DFT results

* Sn at the Σ11 (113)[1-10] symmetric tilt grain boundary in fcc Rh, substituting for Rh 1.3 Å from the boundary plane, one solute atom per 0.84 nm²: r²SCAN (remark: this method missed its lab check) energy of the segregated solute minus that of the solute on a substitutional site in bulk Rh -0.22 eV
* F at the Rh(111)/3C-SiC(111) coincidence interface with Si-terminated SiC, substituting for Rh 0.9 Å from the interface plane, one solute atom per 0.75 nm², matched at 4:3 surface cells, rotated by 30°, SiC strained by 0.7% and 0.7%: r²SCAN (remark: not checked against measurements; an idealized interface, with no sites tried inside the SiC) energy of the segregated solute minus that of the solute on a substitutional site in bulk Rh -0.74 eV
* Ru at the coincidence interface of Rh(111) with β-Si3N4(0001), one solute atom per 1.56 nm², matched at 25:3 surface cells, rotated by 30°, Si3N4 strained by 2% and 2%: r²SCAN (remark: not checked against measurements; an idealized interface, with no sites tried inside the Si3N4) impurity segregation energy from substitutional solution in bulk rhodium, energetically most favourable site (negative if bound) -0.06 eV
* Ni at the Rh(111)/TiN(111) coincidence interface with Ti-terminated TiN, 1.00 nm² of interface per solute atom, surface cell ratio 16:13, relative rotation 13.9°, residual TiN strain -0.4% / -0.4%: r²SCAN (remark: not checked against measurements; an idealized interface, with no sites tried inside the TiN) impurity segregation energy from substitutional solution in bulk rhodium, energetically most favourable site (negative if bound) -0.12 eV